Calculated properties

We ran r2SCAN+rVV10 on a Hf atom (bonded to 4 O, and to O of the surface) of intact adsorbed Hf(OtBu)4 on (2×2)-O/Ru(0001) (0.25 ML, hcp hollow) (adsorption density 0.57 nm⁻²) (remark: a bond of the surface opens) and found that its shortest Hf–O bond length is 1.93 angstrom, its longest Hf–O bond length is 2.21 angstrom, its length of the Hf-O bond to the substrate is 2.17 angstrom and its height h above the top non-H atom of the adsorbate-free slab is 1.7 angstrom.
We ran RPBE//rev-vdW-DF2 on the reaction Ti(N(CH3)2)2Cl2* → Ti(N(CH3)2)2Cl* + Cl* on Al-terminated Al3Ti(110) precovered with 7.1 CH3 per nm² (1.4 nm² surface supercell) (remark: an adsorbed state may be short-lived; the layer has a lower arrangement that the search missed; the layer rearranges into a higher form than its reference, and a lower one may exist; the search may have missed a lower arrangement of the layer; the layer is metastable; only an estimate, as no saddle converged; the reactant is unbound in this method, so this means little) and found that its forward barrier Ea,fwd, referenced to the adsorbed reactant is 1.77 eV.
We ran PBEsol on HSE06 geometries on the aluminum–cadmium complex (AlGa–CdGa) in gallium nitride (charge 0, spin 1/2, about Cs symmetry, nucleus: Ga with 4 N at 1.93 to 1.95 Å, 1.94 Å from the atom with the most spin, mean of 2 alike) (remark: the isotropic part lacks core polarization) and found that its A_iso(⁶⁹Ga) is -47.0 MHz and its ⁶⁹Ga anisotropic hyperfine parameter b (A∥ = a + 2b) is 1.89 MHz.
When C_i near the SiO2/4H-SiC(1-100) interface (6.2 Å into the 4H-SiC from interface 2, bonded to 1 C + 2 Si at charge +2, bonded to 4 Si at charge -2, Fermi level at the VBM of 4H-SiC, against graphite) is calculated with HISS (remark: one site in one model; not checked against measurements), the ΔHf (q = +2) is 3.83 eV, the ΔHf (q = +1) is 4.80 eV and the ΔHf (q = 0) is 6.52 eV.
When a Mn atom (in C5H5Mn; bonded to 5 C, and to 2 O of the surface) of the adsorbed product of the step O-H* + MnCp2 → O-Mn(C5H5)* + CpH on OH-terminated α-cristobalite SiO2(101) bearing 4.9 single Si–OH groups per square nanometer (adsorption density 0.61 nm⁻²) is calculated with r2SCAN ΔSCF on r2SCAN+rVV10 geometries (remark: its lab check passed, but had no case like this; its calibration, in a metal, may not carry over; the product may have lower forms; less sure, as electrons probably drifted into a level that the hole pulls down; about the mean of a spin-split line; less sure for a transition metal in a compound), the BE(Mn 2p3/2) relative to E_vac of the surface prior to adsorption (single-line experimental calibration) is 646.27 eV.
When Pd on Si's site in TaSi2 in P6222 (rich limits set by the pure elements or spontaneous vacancies, ignoring other compounds) is calculated with r²SCAN (remark: not checked against measurements), the solution energy of Pd under Ta-rich conditions, relative to bulk Pd is 0.03 eV and the solution energy of Pd under Si-rich conditions, relative to bulk Pd is 0.72 eV.
When an S atom (bonded to H and C, and to Ti of the surface) of intact adsorbed EtSH on bare TiO2 anatase (101) surface (adsorption density 0.86 nm⁻²) is calculated with r2SCAN on r2SCAN+rVV10 geometries, the Bader atomic charge q(S) in the electronic ground state is -0.06 e, the S Bader charge (core-hole state, incl. hole charge) is -0.08 e and the gain in QTAIM electron population of the adsorbate due to the core hole (exaggerates the charge transfer) is 0.18.
We ran rev-vdW-DF2 on the elementary step CH3OH* → CH2OH* + H* on C6H6-covered Mo(321) with 1.2 preadsorbed C6H6 per nm² (1.67 nm² surface supercell) (remark: this method missed its lab check on clean surfaces' barriers; the clean surface's cell may differ in width) and found that its ΔEa,app (covered − clean), with gas-phase reference states is 0.03 eV.
We ran PBEsol ΔSCF on r2SCAN geometries on F on O's site next to In on Hf's site in monoclinic HfO2 in P21/c (charge -2, on the O site with 3 Hf at 2.04 to 2.14 Å, atom: In with 4 O at 2.13 to 2.70 Å, part of the defect) (remark: such values missed their lab check, which had only other elements) and found that its ΔEB(In 3d) relative to In_Hf (q = -1) is -0.53 eV.
When N_O point defect close to the interface of amorphous SiO2 on amorphous InGaZnO4 (at a depth of 6.3 Å in amorphous InGaZnO4 from interface 2) is calculated with HSE06 (remark: one site in one model; the glass itself may hold the carrier; includes a wider rearrangement of the stack; an unsure charge correction; its depth differs with its charge; this method missed its lab check), the defect level (+5/+3) above EV of a-InGaZnO4 is 1.83 eV.
When the gallium–hydrogen complex (Ga_{Al}–H_{i}) in aluminum nitride (charge 0, spin 1/2, about Cs symmetry, nucleus: Ga with 4 N at 1.94 to 1.95 Å, part of the defect, 2.46 Å from the atom with the most spin) is calculated with PBEsol on HSE06 geometries (remark: this charge is never the stable one), the spin-up minus spin-down electron count in the atom's Voronoi cell is 0.001 electrons.
When the aqueous-phase oxidation of GeH(SiH3)(OH)-SiH3 (a model cluster for SiGe) with H2SO5 at the Ge-Si bond (concerted oxidation pathway, 3 extra explicit waters, 1 mol L⁻¹ pre-associated etchant) is calculated with PBE0-D3(BJ)/SMD//B3LYP-D4 (remark: this method missed its lab check; the change with temperature is unreliable; ωB97M-V's barriers for Ge and SiGe are far above those from measured etch rates), the per-bond log10 TST rate (rate in s⁻¹) for 1 M preassociated etchant at T = 80 °C is 0.5 and the per-bond log10 TST rate (rate in s⁻¹) for 1 M preassociated etchant at T = 130 °C is 0.9.
When the silicon–zinc complex (SiAs–ZnGa) in gallium arsenide (charge -1, spin 1/2, about C3v symmetry, nucleus: As with 1 Zn at 2.43 Å and 3 Ga at 2.43 to 2.44 Å, 4.02 Å from the atom with the most spin, mean of 3 alike) is calculated with PBEsol on HSE06 geometries (remark: the isotropic part lacks core polarization; in a test radical the isotropic part was over 25% off the all-electron value), the A_iso(⁷⁵As) is 18.2 MHz and the ⁷⁵As dipolar hyperfine coupling A_dip (A∥ = A_iso + 2A_dip) is 12.5 MHz.
We ran r²SCAN on Ni substituting for Sc at the coincidence interface of Al3Sc(111) with O-terminated α-quartz SiO2(0001) (one solute atom per 0.87 nm², matched at 3:4 surface cells, rotated by 30°, SiO2 strained by 1.7% and 1.7%) (remark: not checked against measurements; an idealized interface, with no sites tried inside the SiO2; the partner has distorted; a lower structure may exist; the solute relaxes over 1 Å off that site) and found that its minimum segregation energy over all sites, relative to a substitutional site in bulk Al3Sc (negative if bound) is -1.27 eV.
When gaseous Ni(C2H4) (name: (ethylene)nickel) is calculated with binary-encounter-Bethe (BEB) theory on G0W0 levels//ωB97X-D3(BJ) (remark: not checked against measurements), the maximum of the total ionization cross section σ_ion(E) for electron collisions is 11.7 Å² and the peak position of the electron-impact ionization cross section is 86 eV.
When an O atom (bonded to 2 In and 1 Zn; to 2 In and 2 Zn without the defect; 3.99 Å from the defect) at an O vacancy (charge +2; the missing O was bonded to 1 In and 3 Zn; nearest metals Zn at 1.9 Å, Zn at 2.3 Å, In at 2.3 Å, Zn at 2.6 Å and Zn at 2.9 Å) in a-In-Zn-O (cation ratio In:Zn = 1:2) is calculated with HSE06 on r2SCAN geometries (remark: such values missed their lab check; a learned potential made the glass), the ¹⁷O quadrupolar coupling constant C_Q is 3.82 MHz.
When an O atom (bonded to 1 Ga and 3 Zn at 1.90 to 2.12 Å) in a-Ga-Zn-O (cation ratio Ga:Zn = 1:1) (sample 8, generated by quenching, no defect introduced) is calculated with HSE06 on r2SCAN geometries (remark: such values missed their lab check; a learned potential made the glass), the ¹⁷O quadrupolar coupling constant C_Q is -1.51 MHz.
When wurtzite AlN with Mg on 16.7% of the cation sites and Hf on 16.7% of the cation sites ((0001) film at -1% biaxial strain, one quasi-random Al32Mg8Hf8N48 cell, uniform polarization reversal through the layered hexagonal structure) is calculated with HSE06 on r2SCAN+rVV10 geometries, the calculated bandgap energy (at the transition state) is 1.94 eV.
When the adsorbed product of the step Sn(NMe2)4 → Sn(NMe2)3* + NMe2* on clean wz-ZnO(10-10) surface (adsorption density 0.75 nm⁻²) is calculated with r2SCAN on r2SCAN+rVV10 geometries (remark: the product may have lower forms), the change in vacuum level on adsorption (after minus before) is -1.11 eV.
We ran PBEsol + Kubo-Greenwood on randomly placed Pd atoms on Cu sites in Cu in Fm-3m (5.8 per 100 lattice sites, atoms at rest, averaged over directions) and found that its ρ0 is 4.3 micro-ohm cm and its specific residual resistivity of the defects ρ0/c is 0.75 μΩ cm per % of sites.
When Ni* on Al-terminated NiAl(100) (* = surface-bound atom) is calculated with RPBE//rev-vdW-DF2 (remark: the same calculation in rev-vdW-DF2 missed its lab check), the formation energy, Ni(s) reference is -0.38 eV.
We ran binary-encounter-Bethe (BEB) theory on G0W0 levels//ωB97X-D3(BJ) on gaseous SiH3SiH (name: silylsilylene) (remark: not checked against measurements) and found that its peak position of the electron-impact ionization cross section is 53 eV.
We ran r2SCAN+rVV10 on rev-vdW-DF2 geometries on an ordered monolayer of the thiol C12H23F3S (R-SH → RS* + H*, R = 12,12,12-trifluorododecyl, H* on a surface anion) on bare rutile SnO2(110) (4.66 molecules per nm², 2 per cell) (remark: this kind of calculation missed its lab check; sensitive to the slab's thickness; such changes were mostly too negative; may be far off, as the layer closes the slab's gap) and found that its work function change upon coating (vacuum level shift, no band bending) is -0.34 eV.
We ran r2SCAN on r2SCAN+rVV10 geometries on a C atom (in C5H7O2; bonded to 3 H and C; one of 2 alike) of reacted acetylacetone (enol) (split into C5H7O2 (on Al) and H (on O)) on bare (1-102) surface of α-Al2O3 (adsorption density 0.82 nm⁻²) (remark: other products may be lower) and found that its Bader atomic charge q(C) in the electronic ground state is 0.05 e, its C Bader charge (core-hole state, incl. hole charge) is -1.12 e, its gain in QTAIM electron population of the adsorbate due to the core hole (exaggerates the charge transfer) is 0.08 and its range of initial-state C 1s core-level shifts among like atoms (max − min) is 0.23 eV.
We ran HSE06 on r2SCAN geometries on an O atom (bonded to 4 Zn; 2.92 Å from the defect) at an O vacancy holding one H (charge -1; as H on metal; the missing O was bonded to 1 In and 3 Zn; nearest metals Zn at 1.8 Å, Zn at 2.0 Å, Zn at 2.2 Å, In at 2.7 Å and Zn at 3.0 Å) in a-In-Zn-O (cation ratio In:Zn = 1:5) (remark: such values missed their lab check; a learned potential made the glass; it may ionize in a larger cell; metals trap two of the electrons, and in HSE06 such forms are almost never as stable as charge +1; includes a lasting rearrangement of the glass) and found that its ¹⁷O quadrupolar coupling constant C_Q is 2.69 MHz.
We ran r2SCAN with half a core hole on an O atom (neighbours Ga at 1.82 Å (which has 4 O), Zn at 2.04 Å (4 O), In at 2.15 Å (5 O); 4.0 Å from the defect) at an O vacancy (charge 0; the missing O was bonded to 2 In and 1 Zn; nearest metals Zn at 1.6 Å, In at 1.9 Å, In at 1.9 Å, Ga at 3.3 Å and Zn at 3.6 Å) in non-crystalline InGaZnO4 formed by cooling at 3 kelvin per picosecond (1 eV broadening, energies calibrated against the measured ZnO peak) (remark: not checked against measurements; a learned potential made the glass) and found that its peak photoabsorption cross section in the single-peaked O K-edge spectrum is 1.09 Mb.
We ran transition-state theory with Eckart tunneling on PW6B95-D3(BJ)//ωB97X-D3(BJ) on the vapor-phase conversion of MoO2Cl2 and SiF4 into MoO2ClF and SiClF3 by exchange of ligands (remark: not checked against measurements) and found that its log10 of the high-pressure-limit rate constant (cm³ molecule⁻¹ s⁻¹) at 100 °C is -29.0, its log10 of the high-pressure-limit rate constant (cm³ molecule⁻¹ s⁻¹) at 200 °C is -26.0, its log10 of the high-pressure-limit rate constant (cm³ molecule⁻¹ s⁻¹) at 300 °C is -24.0 and its log10 of the high-pressure-limit rate constant (cm³ molecule⁻¹ s⁻¹) at 400 °C is -22.5.
When a substitutional zinc impurity at the aluminum site (ZnAl) in InAl3As4 in P-43m (atomically ordered alloy, each species in equilibrium with its pure elemental phase) is calculated with rev-vdW-DF2 with HSE06 band edges (remark: not checked against measurements), the formation energy (EF = Eg/2) is 0.65 eV and the thermodynamically stable charge state at EF = E_VBM + Eg/2 is -1 e.
We ran binary-encounter-Bethe (BEB) theory on G0W0 levels//ωB97X-D3(BJ) on gaseous RhCp(NCMe) (name: (acetonitrile)(cyclopentadienyl)rhodium) (remark: not checked against measurements) and found that its total electron impact ionisation cross-section at 8 eV is 0.0933 Å², its total electron impact ionisation cross-section at 10 eV is 1.12 Å², its total electron impact ionisation cross-section at 12 eV is 2.63 Å², its total electron impact ionisation cross-section at 15 eV is 5.48 Å², its total electron impact ionisation cross-section at 20 eV is 11.0 Å² and its total electron impact ionisation cross-section at 30 eV is 18.6 Å².
We ran r2SCAN+rVV10//rev-vdW-DF2 on the reaction Zr(cyclo[CCHCHCHCH])CpCl2* → ZrCpCl2* + cyclo[CCHCHCHCH]* on Si-terminated ZrSi2(021) (axes c < a < b) (remark: this method puts whole depositions too far uphill) and found that its reaction energy at infinite separation of the adsorbed species is -0.45 eV.
We ran PBEsol ΔSCF on HSE06 geometries on a Si atom (bonded to 3 Si at 2.34 to 2.40 Å and 1 Al at 2.38 Å; bonded to the added Al; 1.7 Å into the Si from the Si/SiO2 interface at the channel's upper face) at a Si dangling bond (backed by two Si and one O) with Al in place of the Si (charge 0; 0.7 Å into the Si from the Si/SiO2 interface at the channel's upper face) in a stack of HfO2/SiO2 gate stack on Si(001) (remark: atoms' shifts narrowly missed their lab check; one small model of the interface; the frozen core made Si's shifts 12% too large in test molecules) and found that its Si 2p core-level shift relative to the mean binding energy inside defect-free Si is -0.36 eV, its ΔE_init(Si 2p) relative to the mean binding energy inside the defect-free Si is -0.43 eV and its Si 2p BE shift due to core-hole screening, relative to the mean line inside the Si in the absence of the defect is 0.07 eV.
When the germanium–sulfur complex (GeSi–SSi) in silicon (charge +1, spin 1/2, about C3v symmetry, nucleus: Si with 1 S at 2.34 Å and 3 Si at 2.34 to 2.37 Å, 4.19 Å from the atom with the most spin, mean of 3 alike) is calculated with r2SCAN on HSE06 geometries (remark: the isotropic part lacks core polarization), the ²⁹Si a_iso is -6.73 MHz and the anisotropic ²⁹Si hyperfine constant b (A∥ = a + 2b) is -4.39 MHz.